orthorhombic Cr5Ir6V (Immm), 193Ir Mössbauer spectrum
functional: r²SCAN
⟨δ⟩ relative to Ir metal: 1.16 mm/s

orthorhombic Ir3MnV2 (Cmmm), 193Ir Mössbauer spectrum
functional: r²SCAN
⟨δ⟩ relative to Ir metal: 1.10 mm/s

monoclinic BaIrO3 (C2/m), 193Ir Mössbauer spectrum
functional: r²SCAN
⟨δ⟩ relative to Ir metal: -1.06 mm/s

Ir3ZnGa2 (P4/mmm), 193Ir Mössbauer spectrum
functional: r²SCAN
⟨δ⟩ relative to Ir metal: -1.23 mm/s

rhombohedral Ir2La6RhRu (R3), 193Ir Mössbauer spectrum
functional: r²SCAN
⟨δ⟩ relative to Ir metal: 3.28 mm/s

orthorhombic Ir5V3 (Amm2), 193Ir Mössbauer spectrum
functional: r²SCAN
⟨δ⟩ relative to Ir metal: 0.94 mm/s

tetragonal Al2Ir2MgMnTi2 (P-4m2), 193Ir Mössbauer spectrum
functional: r²SCAN
⟨δ⟩ relative to Ir metal: 1.00 mm/s

monoclinic Ca2Ir3O8 (C2/m), 193Ir Mössbauer spectrum
functional: r²SCAN
⟨δ⟩ relative to Ir metal: -0.82 mm/s

orthorhombic Ir3Si5Y2 (Ibam), 193Ir Mössbauer spectrum
functional: r²SCAN
⟨δ⟩ relative to Ir metal: 0.59 mm/s

Sc2Ir5AlB2 (P4/mbm), 193Ir Mössbauer spectrum
functional: r²SCAN
⟨δ⟩ relative to Ir metal: -0.07 mm/s

Ir2SnP (P21/c), 193Ir Mössbauer spectrum
functional: r²SCAN
⟨δ⟩ relative to Ir metal: -0.69 mm/s

tetragonal Co4Ir3 (I4/mmm), 193Ir Mössbauer spectrum
functional: r²SCAN
⟨δ⟩ relative to Ir metal: 0.15 mm/s

tetragonal GaGe4Ir3La2 (P-4m2), 193Ir Mössbauer spectrum
functional: r²SCAN
⟨δ⟩ relative to Ir metal: 0.22 mm/s

tetragonal HfIr5Ta4 (P4/mmm), 193Ir Mössbauer spectrum
functional: r²SCAN
⟨δ⟩ relative to Ir metal: 0.93 mm/s

orthorhombic IrNbS4 (Pmn2_1), 193Ir Mössbauer spectrum
functional: r²SCAN+rVV10
⟨δ⟩ relative to Ir metal: -0.29 mm/s

orthorhombic Ir3Ni (Imm2), 193Ir Mössbauer spectrum
functional: r²SCAN
⟨δ⟩ relative to Ir metal: 0.31 mm/s

tetragonal Ir2MgSiSr (P4/nmm), 193Ir Mössbauer spectrum
functional: r²SCAN
⟨δ⟩ relative to Ir metal: 0.88 mm/s

tetragonal CoIr9W2 (P4/mmm), 193Ir Mössbauer spectrum
functional: r²SCAN
⟨δ⟩ relative to Ir metal: 0.41 mm/s

tetragonal Ir5MnTi4 (P4/mmm), 193Ir Mössbauer spectrum
functional: r²SCAN
⟨δ⟩ relative to Ir metal: 1.14 mm/s

orthorhombic AsGeIr2 (Pmc2_1), 193Ir Mössbauer spectrum
functional: r²SCAN
⟨δ⟩ relative to Ir metal: -1.00 mm/s

Y5Ir4Si14 (P21/c), 193Ir Mössbauer spectrum
functional: r²SCAN
⟨δ⟩ relative to Ir metal: 0.28 mm/s

tetragonal FeIr5 (P4/mmm), 193Ir Mössbauer spectrum
functional: r²SCAN
⟨δ⟩ relative to Ir metal: 0.14 mm/s

Ir5Pt (Cmmm), 193Ir Mössbauer spectrum
functional: r²SCAN
⟨δ⟩ relative to Ir metal: -0.11 mm/s

rhombohedral Ir4La8Rh (R-3m), 193Ir Mössbauer spectrum
functional: r²SCAN
⟨δ⟩ relative to Ir metal: 3.59 mm/s